When HgZnAg$_{2}$Pd$_{4}$ in Pmmm (3 + 3 superlattice) is calculated with SOGGA11, the formation energy is -0.2 eV/atom.
When GeAsSe in C2/m is calculated with LDA (remark: doubtful: it includes the strain energy of another functional's geometry), the formation energy is -0.1 eV/atom.
When VNbAl$_{2}$O$_{8}$ in F$\bar{4}$3m (1 + 1 superlattice) is calculated with PBEsol, the formation energy is -2.6 eV/atom.
When Fe$_{2}$Mn$_{2}$Sc$_{4}$Si$_{3}$Ge in Pm (4 + 4 superlattice) is calculated with PET-OMat-S (machine-learned potential), the formation energy is -0.6 eV/atom.
When InTi$_{3}$ in Pmmn is calculated with r²SCAN, the formation energy is -0.2 eV/atom.
When Sn$_{2}$CdCa$_{4}$ in R$\bar{3}$m is calculated with MACE-MPA-0 (machine-learned potential), the formation energy is -0.6 eV/atom.
We ran r²SCAN on Ti$_{2}$LiNaS$_{4}$ in P2/m (1 + 1 superlattice) and found that its formation energy is -1.6 eV/atom.
Measurements on HgCN2 (phase not stated) find a formation enthalpy of 276 kJ/mol, or 0.715 eV/atom (298 K). We ran HSE06 on HgCN2 in R-3m and found that its formation energy is 0.6 eV/atom.
When PbCdSTe in R3m is calculated with LDA, the formation energy is -0.4 eV/atom.
We ran PBEsol on Zr$_{3}$ScP$_{2}$ in I4mm and found that its formation energy is -1.1 eV/atom.
We ran HSE06 on FeNbTa in Fmmm and found that its formation energy is 0.4 eV/atom.
When lanthanum tantalate in Cmc2$_{1}$ is calculated with MACE-MPA-0 (machine-learned potential), the formation energy is -3.4 eV/atom.